DFT results

| Crystal | Symmetry | Case | Method | Remark | Highest zone-center phonon frequency [cm-1] |
|---|---|---|---|---|---|
| NiAg3 | P4/mmm | - | EAM (force field) | without LO-TO splitting | 207 |
| PtPdSi2 | P21/m | -3% biaxial strain in the (010) plane, other dimensions held | PBEsol | without LO-TO splitting | 424 |
| BaMgSe2 | R-3m | at 6 GPa | PBE+D4 | doubtful; without LO-TO splitting | 340 |
| ordered CdTe0.75Se0.25 | P-43m | +3% biaxial strain in the (111) plane, other dimensions held | PBE+D3(BJ) | without LO-TO splitting | 150 |